First-principles data

- Ti3Ru2Ir in I4/mmm, +2.4% biaxial strain in the (001) plane: r2SCAN DOS near E_F (about ±0.4 eV) 0.860 states/eV per atom, strain-induced change in total energy 18.93 meV atom⁻¹, mean in-plane stress σ_∥ (positive = tensile) 8.999 GPa
- Ti10B5CSi4 in Pm: SCAN+rVV10 DOS near E_F (about ±0.4 eV) 0.439 states/eV per atom
- tetragonal Li₂SiSrTe₄ in P-42₁m, #113: PBEsol (remark: doubtful) DOS near E_F (about ±0.4 eV) 0.371 states/eV per atom
- tetragonal Ga₂GeMn₅ in I-4m2, #119, (001)-plane biaxial strain: -1%: PBEsol (remark: not the ground state) DOS near E_F (about ±0.4 eV) 1.036 states/eV per atom, maximum atom-resolved spin moment 2.460 μ_B, strain-induced change in total energy 0.826 meV atom⁻¹, mean in-plane stress σ_∥ (positive = tensile) -1.257 GPa
- trigonal S₇SeSn₂Ta₂ in P3m1, #156, +4.5% shear, axes [11-20] and [1-100]: rVV10 DOS near E_F (about ±0.4 eV) 0.342 states/eV per atom, strain-induced change in total energy 6.559 meV atom⁻¹, shearing stress (τ) 2.160 GPa
- trigonal C₈Si₅Ti₃ in P3m1, #156: LDA DOS near E_F (about ±0.4 eV) 0.463 states/eV per atom, maximum atom-resolved spin moment 0.000 μ_B
- PtCuO4 in I41md: HSE06 DOS near E_F (about ±0.4 eV) 0.096 states/eV per atom, spin polarisation of the electronic states near the Fermi level -97.11 %, maximum atom-resolved spin moment 1.138 μ_B
- tetragonal Cu₄Sn₂Sr in I4/mcm, #140: HSE06 DOS near E_F (about ±0.4 eV) 0.239 states/eV per atom
- Fe3Au5 in P2/m, on the lattice of Fe3Ir5: r2SCAN (remark: doubtful: the cell isn't fully relaxed) DOS near E_F (about ±0.4 eV) 0.714 states/eV per atom, maximum atom-resolved spin moment 3.019 μ_B
- TlInCuCl2Br2 in Cmcm: r2SCAN DOS near E_F (about ±0.4 eV) 0.419 states/eV per atom
- triclinic Au₃CuIr₄Ni₂Pt₆ in P1, #1: r2SCAN DOS near E_F (about ±0.4 eV) 1.073 states/eV per atom
- rhombohedral Bi₂Sb₆Sn₃ in R3m, #160: LDA DOS near E_F (about ±0.4 eV) 0.384 states/eV per atom